We ran PBEsol on HSE06 geometries on an Ag atom occupying a Si lattice site in zinc-blende SiC (3C polytype, charge -1, spin 1, about C3v symmetry, nucleus: Si with 4 C at 1.82 to 1.89 Å, 1.82 Å from the atom with the most spin, mean of 3 alike) (remark: the isotropic part lacks core polarization) and found that its isotropic part of the ²⁹Si hyperfine tensor is 6.58 MHz and its b(²⁹Si) (A∥ = a + 2b) is 0.10 MHz. When Sn at a substitutional site next to Co at an interstitial site in Si (charge +1, spin 1, about C2v symmetry, nucleus: Si with 4 Si at 2.35 to 2.39 Å and 1 Co at 2.76 Å, 2.76 Å from the atom with the most spin, mean of 4 alike) is calculated with DD-PBE0 on HSE06 geometries (remark: the isotropic part lacks core polarization), the isotropic part of the ²⁹Si hyperfine tensor is -8.05 MHz and the b(²⁹Si) (A∥ = a + 2b) is -1.35 MHz.